{"compound": "dissociation of [Co(H2O2)(O2)(H2O)4]⁺ into [Co(HO2)(O2)(H2O)4] and H⁺ in aqueous solution", "system": "ligand, in any protonation state: peroxide", "method": "PBE0-D3(BJ)/SMD//B3LYP-D4 with no outer waters and a literature proton hydration energy", "remark": "the same calculation in ωB97M-V/SMD missed its lab check; the method's mean absolute error on like measurements is 4.1 log units; a ligand is largely a radical, so the oxidation state is only formal", "pKa at 25 °C": 6.9}
{"compound": "monoclinic (P21/c) Hf0.5Zr0.5O2", "system": "clamped to the polar phase's (011) plane at -1% biaxial strain, in its own lowest orientation, one quasi-random Hf16Zr16O64 cell", "method": "r2SCAN", "remark": "not checked against measurements", "calculated band gap [eV]": 4.5}